Simulation summary

- geikielite (magnesium titanate): r2SCAN+rVV10 calculated density 3.93 g/cm3, energy above the lowest-energy combination of other phases -28 meV atom⁻¹, cohesive energy 6.35 eV per atom; vs measured: density = 4.05 g/cm³ (geikielite, natural mineral, specific gravity)
- double perovskite PtNiLa₂O₆: DFT-r2SCAN calculated density 8.38 g/cm3, energy above the lowest-energy combination of other phases -18 meV atom⁻¹, cohesive energy 5.91 eV per atom
- RuEuB₄ (Pbam): DFT-r2SCAN calculated density 7.85 g/cm3, energy above the lowest-energy combination of other phases 33 meV atom⁻¹, cohesive energy 6.02 eV per atom, N(EF) 0.43 per eV per atom
- CsErZnTe3 (Cmcm): r2SCAN+rVV10 calculated density 5.91 g/cm3, energy above the lowest-energy combination of other phases -26 meV atom⁻¹; vs measured: density = 5.916 g/cm³ (orthorhombic, 153 K, calculated from X-ray cell)
- layered lithium chromium oxide: r2SCAN+U calculated density 4.33 g/cm3, energy above the lowest-energy combination of other phases -139 meV atom⁻¹
- potassium fluorochromate (P1): DFT-r2SCAN calculated density 2.73 g/cm3, energy above the lowest-energy combination of other phases -2 meV atom⁻¹, cohesive energy 4.48 eV per atom; vs measured: KCrO3F (tetragonal, I41/a): density = 2.66 g/cm³ (single crystal)
- Ga₂Au₃Cs (Pnma): DFT-r2SCAN calculated density 10.41 g/cm3, energy above the lowest-energy combination of other phases -16 meV atom⁻¹, cohesive energy 3.11 eV per atom, N(EF) 0.34 per eV per atom
- Ag₇Te₂Br₃ (Cmc2₁): DFT-r2SCAN calculated density 6.75 g/cm3, energy above the lowest-energy combination of other phases 27 meV atom⁻¹, cohesive energy 2.64 eV per atom
- Cu₃PTe₂S₂ (Pmn2₁): DFT-r2SCAN calculated density 5.31 g/cm3, energy above the lowest-energy combination of other phases 106 meV atom⁻¹, cohesive energy 3.31 eV per atom
- Sb₂TeS₂ (R3̄m): r2SCAN+rVV10 calculated density 5.35 g/cm3, energy above the lowest-energy combination of other phases 110 meV atom⁻¹, cohesive energy 2.97 eV per atom
- CdNa₆Ge₂ (C2/m): DFT-r2SCAN calculated density 2.81 g/cm3, energy above the lowest-energy combination of other phases -8 meV atom⁻¹, cohesive energy 1.85 eV per atom, N(EF) 0.03 per eV per atom
- bilayer strontium ruthenate (I4/mmm): DFT-r2SCAN calculated density 6.08 g/cm3, energy above the lowest-energy combination of other phases 6 meV atom⁻¹, cohesive energy 5.37 eV per atom, N(EF) 0.17 per eV per atom
- chalcopyrite NaPN₂: DFT-r2SCAN calculated density 3.17 g/cm3, energy above the lowest-energy combination of other phases -210 meV atom⁻¹, cohesive energy 4.31 eV per atom
- Ca5Hg3 (I4/mcm): DFT-r2SCAN calculated density 5.44 g/cm3, energy above the lowest-energy combination of other phases 8 meV atom⁻¹, cohesive energy 1.96 eV per atom, N(EF) 0.79 per eV per atom
- Ga₂Sr₃O₆ (Pbcn): DFT-r2SCAN calculated density 4.13 g/cm3, energy above the lowest-energy combination of other phases 94 meV atom⁻¹, cohesive energy 5.13 eV per atom
- AlY₄N₃ (P6₃/mmc): DFT-r2SCAN calculated density 5.05 g/cm3, energy above the lowest-energy combination of other phases 86 meV atom⁻¹, cohesive energy 5.82 eV per atom, N(EF) 0.25 per eV per atom
- GaZnLiSe₃ (Cm): r2SCAN+rVV10 calculated density 4.62 g/cm3, energy above the lowest-energy combination of other phases 17 meV atom⁻¹, cohesive energy 3.36 eV per atom
- DyHCl₂ (P6₃/mmc): r2SCAN+rVV10 calculated density 5.04 g/cm3, energy above the lowest-energy combination of other phases -41 meV atom⁻¹
- MnGe₂O₆ (P4₂/mnm): r2SCAN+U calculated density 5.87 g/cm3, energy above the lowest-energy combination of other phases 0 meV atom⁻¹
- cadmium diarsenide (P6₃/mmc): optB86b-vdW calculated density 6.49 g/cm3, energy above the lowest-energy combination of other phases 137 meV atom⁻¹, N(EF) 0.40 per eV per atom; vs measured: CdAs2 (tetragonal, I4122): density = 5.88 g/cm³
- ordered Mg₀.₇₅Zn₀.₂₅O (Pm3̄m): DFT-r2SCAN calculated density 4.48 g/cm3, energy above the lowest-energy combination of other phases 23 meV atom⁻¹, cohesive energy 4.86 eV per atom
- Mn₃ReHf₂ (P6₃/mmc): DFT-r2SCAN calculated density 12.49 g/cm3, energy above the lowest-energy combination of other phases -10 meV atom⁻¹, cohesive energy 5.28 eV per atom, N(EF) 0.88 per eV per atom
- La3Ga4Ge4 (P2/m): DFT-r2SCAN calculated density 6.30 g/cm3, energy above the lowest-energy combination of other phases 9 meV atom⁻¹, cohesive energy 4.21 eV per atom, N(EF) 0.14 per eV per atom
- spinel CdHo₂S₄: r2SCAN+rVV10 calculated density 5.47 g/cm3, energy above the lowest-energy combination of other phases -2 meV atom⁻¹; vs measured: density = 5.28 g/cm³ (spinel, experimental)
- chalcopyrite silver aluminum selenide: DFT-r2SCAN calculated density 4.94 g/cm3, energy above the lowest-energy combination of other phases -49 meV atom⁻¹, cohesive energy 3.62 eV per atom; vs measured: density = 5.07 g/cm³ (chalcopyrite, X-ray)
- stannite-type copper cobalt tin sulfide: DFT-r2SCAN calculated density 4.63 g/cm3, energy above the lowest-energy combination of other phases -8 meV atom⁻¹; vs measured: density = 4.56 g/cm³ (tetragonal, calculated from lattice parameters, X-ray)
- Ta5W4 (I4/mmm): DFT-r2SCAN calculated density 17.87 g/cm3, energy above the lowest-energy combination of other phases 8 meV atom⁻¹, cohesive energy 8.05 eV per atom, N(EF) 0.83 per eV per atom
- L10 CdPd: DFT-r2SCAN calculated density 10.75 g/cm3, energy above the lowest-energy combination of other phases -51 meV atom⁻¹, cohesive energy 3.05 eV per atom, N(EF) 0.23 per eV per atom
- NiMnSc2O6 (P21/c): DFT-r2SCAN calculated density 5.10 g/cm3, energy above the lowest-energy combination of other phases 23 meV atom⁻¹, cohesive energy 6.08 eV per atom
- Mg₃Ge₉B₃₆C (R3m): DFT-r2SCAN calculated density 3.76 g/cm3, energy above the lowest-energy combination of other phases 24 meV atom⁻¹, cohesive energy 5.61 eV per atom
- Rh₂TcTi₃ (P4/mmm): DFT-r2SCAN calculated density 8.41 g/cm3, energy above the lowest-energy combination of other phases 5 meV atom⁻¹, cohesive energy 6.00 eV per atom, N(EF) 0.59 per eV per atom
- Ho₄SeS₂ (R3̄m): DFT-r2SCAN calculated density 8.13 g/cm3, energy above the lowest-energy combination of other phases 4 meV atom⁻¹, N(EF) 0.34 per eV per atom